r2SCAN with half a core hole run on a-InGaO (In:Ga = 3:1), O atom (neighbours In at 2.11 Å (which has 6 O), In at 2.12 Å (5 O), In at 2.25 Å (5 O), In at 2.26 Å (6 O)), pristine structure from quench run 1, 1 eV line broadening, absolute energy scale set by the measured peak of ZnO (remark: such values missed their lab check; a learned potential made the glass) finished: O K-edge absorption threshold (taken at a cross-section of 0.25 Mb) = 531.45 eV, intensity-weighted mean energy of the O K-edge absorption (528–548 eV) = 538.48 eV, O K-edge XANES peak energy (peak 1 of 4) = 533.4 eV, O K-edge XAS peak position (peak 2 of 4) = 538.1 eV, O K-edge photoabsorption peak location (no. 3 of 4) = 541.7 eV, position of the 4th of 4 absorption peaks at the O K edge = 546.7 eV
r2SCAN with a full core hole run on a-InZnO (In:Zn = 1:1), O atom (neighbours Zn at 2.06 Å (which has 4 O), Zn at 2.07 Å (5 O), In at 2.07 Å (5 O), In at 2.19 Å (5 O); 2.52 Å from the defect) at an O vacancy (charge +2; the missing O was bonded to 3 In and 1 Zn; nearest metals Zn at 2.1 Å, In at 2.4 Å, In at 2.6 Å, In at 2.7 Å and Zn at 2.8 Å), broadening width 1 eV, energies corrected to reproduce the experimental peak in ZnO (remark: such values missed their lab check; a learned potential made the glass) finished: O K-edge absorption threshold (taken at a cross-section of 0.25 Mb) = 531.66 eV, intensity-weighted mean energy of the O K-edge absorption (528–548 eV) = 538.48 eV, O K-edge XANES peak energy (peak 1 of 4) = 534.6 eV, O K-edge XAS peak position (peak 2 of 4) = 538.5 eV, O K-edge photoabsorption peak location (no. 3 of 4) = 542.5 eV, position of the 4th of 4 absorption peaks at the O K edge = 546.3 eV
LAK with a full core hole on r2SCAN geometries run on In2O3 in the amorphous phase, O atom (neighbours In at 2.18 Å (which has 7 O), In at 2.18 Å (6 O), In at 2.26 Å (5 O), In at 2.28 Å (6 O)), pristine structure from quench run 2, 1 eV line broadening, absolute energy scale set by the measured peak of ZnO (remark: such values missed their lab check; a learned potential made the glass) finished: O K-edge absorption threshold (taken at a cross-section of 0.25 Mb) = 531.49 eV, intensity-weighted mean energy of the O K-edge absorption (528–548 eV) = 538.17 eV, O K-edge XANES peak energy (peak 1 of 2) = 533.1 eV, O K-edge XAS peak position (peak 2 of 2) = 536.8 eV
LAK with a full core hole on r2SCAN geometries run on a-InZnO (In:Zn = 1:3), O atom (neighbours Zn at 1.93 Å (which has 4 O), Zn at 1.98 Å (4 O), Zn at 2.05 Å (5 O), In at 2.09 Å (6 O)), pristine structure from quench run 1, 1 eV line broadening, absolute energy scale set by the measured peak of ZnO (remark: such values missed their lab check; a learned potential made the glass) finished: O K-edge absorption threshold (taken at a cross-section of 0.25 Mb) = 531.83 eV, intensity-weighted mean energy of the O K-edge absorption (528–548 eV) = 538.70 eV, O K-edge XANES peak energy (peak 1 of 3) = 533.9 eV, O K-edge XAS peak position (peak 2 of 3) = 537.0 eV, O K-edge photoabsorption peak location (no. 3 of 3) = 545.5 eV
r2SCAN with a full core hole run on amorphous In-Ga-Zn oxide (In:Ga:Zn = 3:1:1), O atom (neighbours In at 2.13 Å (which has 6 O), Ga at 2.13 Å (5 O), In at 2.16 Å (6 O), In at 2.17 Å (6 O)), defect-free, quenched sample 1, 1 eV broadening, energy scale calibrated to ZnO's measured peak (remark: such values missed their lab check; a learned potential made the glass) finished: O K-edge absorption threshold (taken at a cross-section of 0.25 Mb) = 531.77 eV, intensity-weighted mean energy of the O K-edge absorption (528–548 eV) = 538.34 eV, O K-edge XANES peak energy (peak 1 of 3) = 533.7 eV, O K-edge XAS peak position (peak 2 of 3) = 538.8 eV, O K-edge photoabsorption peak location (no. 3 of 3) = 540.5 eV
r2SCAN with half a core hole run on In-Ga-Zn oxide (amorphous, 5:1:6 metal atomic ratio), O atom (neighbours Zn at 2.00 Å (which has 4 O), In at 2.04 Å (4 O), Zn at 2.05 Å (4 O)), pristine structure from quench run 4, 1 eV line broadening, absolute energy scale set by the measured peak of ZnO (remark: such values missed their lab check; a learned potential made the glass) finished: O K-edge absorption threshold (taken at a cross-section of 0.25 Mb) = 530.60 eV, intensity-weighted mean energy of the O K-edge absorption (528–548 eV) = 538.30 eV, O K-edge XANES peak energy (peak 1 of 3) = 533.9 eV, O K-edge XAS peak position (peak 2 of 3) = 536.7 eV, O K-edge photoabsorption peak location (no. 3 of 3) = 544.7 eV
r2SCAN with half a core hole run on amorphous InGaZnO4, O atom (neighbours Ga at 1.89 Å (which has 6 O), In at 2.11 Å (5 O), In at 2.26 Å (4 O); 2.88 Å from the defect) at an O vacancy (charge 0; the missing O was bonded to 2 In and 1 Ga; nearest metals Ga at 1.7 Å, In at 1.9 Å, In at 2.7 Å, In at 3.5 Å and In at 3.6 Å), 1 eV broadening, energy scale calibrated to ZnO's measured peak (remark: such values missed their lab check; a learned potential made the glass) finished: O K-edge absorption threshold (taken at a cross-section of 0.25 Mb) = 530.73 eV, intensity-weighted mean energy of the O K-edge absorption (528–548 eV) = 538.49 eV, O K-edge XANES peak energy (peak 1 of 4) = 531.9 eV, O K-edge XAS peak position (peak 2 of 4) = 534.7 eV, O K-edge photoabsorption peak location (no. 3 of 4) = 538.2 eV, position of the 4th of 4 absorption peaks at the O K edge = 540.4 eV
LAK with a full core hole on r2SCAN geometries run on a-InGaO (In:Ga = 1:1), O atom (neighbours Ga at 1.83 Å (which has 4 O), In at 2.14 Å (4 O), In at 2.17 Å (6 O); 2.18 Å from the defect) at an O vacancy (charge +2; the missing O was bonded to 1 In and 2 Ga; nearest metals Ga at 2.3 Å, Ga at 2.3 Å, Ga at 2.6 Å, Ga at 2.8 Å and In at 3.1 Å), broadening width 1 eV, energies corrected to reproduce the experimental peak in ZnO (remark: such values missed their lab check; a learned potential made the glass) finished: O K-edge absorption threshold (taken at a cross-section of 0.25 Mb) = 531.92 eV, intensity-weighted mean energy of the O K-edge absorption (528–548 eV) = 538.17 eV, O K-edge XANES peak energy (peak 1 of 4) = 533.3 eV, O K-edge XAS peak position (peak 2 of 4) = 537.2 eV, O K-edge photoabsorption peak location (no. 3 of 4) = 539.4 eV, position of the 4th of 4 absorption peaks at the O K edge = 543.7 eV
r2SCAN with half a core hole run on In-Ga-Zn oxide (amorphous, 4:1:1 metal atomic ratio), O atom (neighbours Ga at 1.83 Å (which has 5 O), Zn at 1.94 Å (5 O), Zn at 2.10 Å (5 O), In at 2.17 Å (6 O)), pristine structure from quench run 2, 1 eV line broadening, absolute energy scale set by the measured peak of ZnO (remark: such values missed their lab check; a learned potential made the glass) finished: O K-edge absorption threshold (taken at a cross-section of 0.25 Mb) = 532.02 eV, intensity-weighted mean energy of the O K-edge absorption (528–548 eV) = 539.45 eV, O K-edge XANES peak energy (peak 1 of 4) = 533.8 eV, O K-edge XAS peak position (peak 2 of 4) = 535.7 eV, O K-edge photoabsorption peak location (no. 3 of 4) = 538.6 eV, position of the 4th of 4 absorption peaks at the O K edge = 542.0 eV
LAK with a full core hole on r2SCAN geometries run on In-Ga-Zn oxide (amorphous, 1:2:1 metal atomic ratio), O atom (neighbours Ga at 1.79 Å (which has 4 O), In at 2.10 Å (5 O), In at 2.20 Å (6 O)), pristine structure from quench run 1, 1 eV line broadening, absolute energy scale set by the measured peak of ZnO (remark: such values missed their lab check; a learned potential made the glass) finished: O K-edge absorption threshold (taken at a cross-section of 0.25 Mb) = 531.30 eV, intensity-weighted mean energy of the O K-edge absorption (528–548 eV) = 538.74 eV, O K-edge XANES peak energy (peak 1 of 2) = 534.1 eV, O K-edge XAS peak position (peak 2 of 2) = 540.0 eV
LAK with a full core hole on r2SCAN geometries run on In-Ga-Zn oxide (amorphous, 2:1:2 metal atomic ratio), O atom (neighbours Ga at 1.82 Å (which has 5 O), Zn at 1.87 Å (4 O), Zn at 1.95 Å (5 O)), pristine structure from quench run 2, 1 eV line broadening, absolute energy scale set by the measured peak of ZnO (remark: such values missed their lab check; a learned potential made the glass) finished: O K-edge absorption threshold (taken at a cross-section of 0.25 Mb) = 532.04 eV, intensity-weighted mean energy of the O K-edge absorption (528–548 eV) = 538.67 eV, O K-edge XANES peak energy (peak 1 of 4) = 534.5 eV, O K-edge XAS peak position (peak 2 of 4) = 537.0 eV, O K-edge photoabsorption peak location (no. 3 of 4) = 541.2 eV, position of the 4th of 4 absorption peaks at the O K edge = 544.6 eV
r2SCAN with a full core hole run on In-Ga-Zn oxide (amorphous, 1:1:2 metal atomic ratio), O atom (of a hydroxyl; neighbours Ga at 1.88 Å (which has 4 O), Zn at 2.04 Å (4 O); H at 0.981 Å; 0.98 Å from the defect) at interstitial H (charge +1; as a hydroxyl; nearest metals Ga at 2.3 Å, Zn at 2.4 Å, Ga at 2.7 Å, Zn at 2.9 Å and Ga at 3.6 Å), broadening width 1 eV, energies corrected to reproduce the experimental peak in ZnO (remark: such values missed their lab check; a learned potential made the glass) finished: O K-edge absorption threshold (taken at a cross-section of 0.25 Mb) = 533.74 eV, intensity-weighted mean energy of the O K-edge absorption (528–548 eV) = 539.27 eV, O K-edge XANES peak energy (peak 1 of 2) = 536.4 eV, O K-edge XAS peak position (peak 2 of 2) = 539.0 eV
r2SCAN with half a core hole run on amorphous Ga2O3, O atom (neighbours Ga at 1.86 Å (which has 4 O), Ga at 1.89 Å (5 O), Ga at 1.94 Å (5 O)), defect-free, quenched sample 1, 1 eV broadening, energy scale calibrated to ZnO's measured peak (remark: such values missed their lab check; a learned potential made the glass) finished: O K-edge absorption threshold (taken at a cross-section of 0.25 Mb) = 533.33 eV, intensity-weighted mean energy of the O K-edge absorption (528–548 eV) = 539.26 eV, O K-edge XANES peak energy (peak 1 of 3) = 535.5 eV, O K-edge XAS peak position (peak 2 of 3) = 538.2 eV, O K-edge photoabsorption peak location (no. 3 of 3) = 544.8 eV
LAK with a full core hole on r2SCAN geometries run on In-Ga-Zn oxide (amorphous, 10:1:1 metal atomic ratio), O atom (neighbours In at 2.07 Å (which has 5 O), In at 2.12 Å (5 O), In at 2.16 Å (5 O); 2.6 Å from the defect) at an O vacancy (charge +2; the missing O was bonded to 3 In and 1 Zn; nearest metals Zn at 2.3 Å, In at 2.3 Å, In at 2.4 Å, In at 2.7 Å and Zn at 3.1 Å), broadening width 1 eV, energies corrected to reproduce the experimental peak in ZnO (remark: such values missed their lab check; a learned potential made the glass) finished: O K-edge absorption threshold (taken at a cross-section of 0.25 Mb) = 530.55 eV, intensity-weighted mean energy of the O K-edge absorption (528–548 eV) = 538.46 eV, O K-edge XANES peak energy (peak 1 of 2) = 532.1 eV, O K-edge XAS peak position (peak 2 of 2) = 539.4 eV
LAK with a full core hole on r2SCAN geometries run on In-Ga-Zn oxide (amorphous, 1:1:4 metal atomic ratio), O atom (neighbours In at 2.05 Å (which has 4 O), In at 2.25 Å (6 O), In at 2.27 Å (6 O), Zn at 2.28 Å (4 O); 1.96 Å from the defect) at an O vacancy (charge +2; the missing O was bonded to 1 In and 3 Zn; nearest metals Zn at 1.9 Å, Zn at 2.1 Å, In at 2.2 Å, Zn at 2.5 Å and Zn at 3.6 Å), broadening width 1 eV, energies corrected to reproduce the experimental peak in ZnO (remark: such values missed their lab check; a learned potential made the glass) finished: O K-edge absorption threshold (taken at a cross-section of 0.25 Mb) = 531.12 eV, intensity-weighted mean energy of the O K-edge absorption (528–548 eV) = 537.79 eV, O K-edge XANES peak energy (peak 1 of 3) = 533.1 eV, O K-edge XAS peak position (peak 2 of 3) = 534.5 eV, O K-edge photoabsorption peak location (no. 3 of 3) = 537.6 eV
r2SCAN with a full core hole run on In-Ga-Zn oxide (amorphous, 4:2:3 metal atomic ratio), O atom (neighbours Ga at 1.93 Å (which has 5 O), Zn at 2.02 Å (5 O), In at 2.24 Å (6 O), In at 2.26 Å (6 O)), pristine structure from quench run 2, 1 eV line broadening, absolute energy scale set by the measured peak of ZnO (remark: such values missed their lab check; a learned potential made the glass) finished: O K-edge absorption threshold (taken at a cross-section of 0.25 Mb) = 531.84 eV, intensity-weighted mean energy of the O K-edge absorption (528–548 eV) = 538.60 eV, O K-edge XANES peak energy (peak 1 of 2) = 533.5 eV, O K-edge XAS peak position (peak 2 of 2) = 540.2 eV
r2SCAN with a full core hole run on In-Ga-Zn oxide (amorphous, 2:2:1 metal atomic ratio), O atom (of a hydroxyl; neighbours Ga at 1.82 Å (which has 4 O), In at 2.13 Å (6 O); H at 1.010 Å; 1.01 Å from the defect) at interstitial H (charge +1; as a hydroxyl; nearest metals Ga at 2.3 Å, Ga at 2.3 Å, Zn at 2.4 Å, Zn at 2.5 Å and In at 2.6 Å), broadening width 1 eV, energies corrected to reproduce the experimental peak in ZnO (remark: such values missed their lab check; a learned potential made the glass; includes a lasting rearrangement of the glass) finished: O K-edge absorption threshold (taken at a cross-section of 0.25 Mb) = 533.64 eV, intensity-weighted mean energy of the O K-edge absorption (528–548 eV) = 540.16 eV, O K-edge XANES peak energy (peak 1 of 3) = 535.5 eV, O K-edge XAS peak position (peak 2 of 3) = 540.4 eV, O K-edge photoabsorption peak location (no. 3 of 3) = 545.7 eV
r2SCAN with half a core hole run on In-Ga-Zn oxide (amorphous, 1:3:2 metal atomic ratio), O atom (neighbours Ga at 1.86 Å (which has 4 O), Ga at 1.88 Å (4 O), Ga at 1.89 Å (4 O)), pristine structure from quench run 4, 1 eV line broadening, absolute energy scale set by the measured peak of ZnO (remark: such values missed their lab check; a learned potential made the glass) finished: O K-edge absorption threshold (taken at a cross-section of 0.25 Mb) = 533.35 eV, intensity-weighted mean energy of the O K-edge absorption (528–548 eV) = 539.36 eV, oxygen K-shell absorption peak energy Ep (only peak) = 538.0 eV
r2SCAN with a full core hole run on In-Ga-Zn oxide (amorphous, 2:1:1 metal atomic ratio), O atom (neighbours Zn at 1.93 Å (which has 4 O), In at 2.09 Å (4 O), In at 2.29 Å (5 O), Zn at 2.42 Å (5 O); 2.71 Å from the defect) at an O vacancy (charge +2; the missing O was bonded to 2 In and 1 Ga; nearest metals In at 2.2 Å, Ga at 2.7 Å, Zn at 2.7 Å, In at 2.7 Å and Zn at 3.0 Å), broadening width 1 eV, energies corrected to reproduce the experimental peak in ZnO (remark: such values missed their lab check; a learned potential made the glass) finished: O K-edge absorption threshold (taken at a cross-section of 0.25 Mb) = 530.33 eV, intensity-weighted mean energy of the O K-edge absorption (528–548 eV) = 538.17 eV, O K-edge XANES peak energy (peak 1 of 4) = 533.7 eV, O K-edge XAS peak position (peak 2 of 4) = 538.5 eV, O K-edge photoabsorption peak location (no. 3 of 4) = 541.2 eV, position of the 4th of 4 absorption peaks at the O K edge = 545.5 eV
r2SCAN with a full core hole run on In-Ga-Zn oxide (amorphous, 5:1:3 metal atomic ratio), O atom (neighbours In at 2.10 Å (which has 5 O), In at 2.12 Å (6 O), Zn at 2.13 Å (5 O), In at 2.14 Å (6 O)), pristine structure from quench run 4, 1 eV line broadening, absolute energy scale set by the measured peak of ZnO (remark: such values missed their lab check; a learned potential made the glass) finished: O K-edge absorption threshold (taken at a cross-section of 0.25 Mb) = 531.58 eV, intensity-weighted mean energy of the O K-edge absorption (528–548 eV) = 538.25 eV, O K-edge XANES peak energy (peak 1 of 2) = 533.9 eV, O K-edge XAS peak position (peak 2 of 2) = 539.9 eV
r2SCAN with half a core hole run on amorphous In-Ga-Zn oxide (In:Ga:Zn = 1:3:6), O atom (neighbours Ga at 1.90 Å (which has 4 O), Zn at 1.96 Å (3 O), Zn at 2.03 Å (5 O), Zn at 2.07 Å (3 O); 2.93 Å from the defect) at an O vacancy (charge 0; the missing O was bonded to 1 Ga and 3 Zn; nearest metals Ga at 1.6 Å, Zn at 1.6 Å, Zn at 1.9 Å, Zn at 2.5 Å and Zn at 3.3 Å), 1 eV broadening, energy scale calibrated to ZnO's measured peak (remark: such values missed their lab check; a learned potential made the glass) finished: O K-edge absorption threshold (taken at a cross-section of 0.25 Mb) = 532.19 eV, intensity-weighted mean energy of the O K-edge absorption (528–548 eV) = 539.10 eV, O K-edge XANES peak energy (peak 1 of 2) = 537.7 eV, O K-edge XAS peak position (peak 2 of 2) = 545.8 eV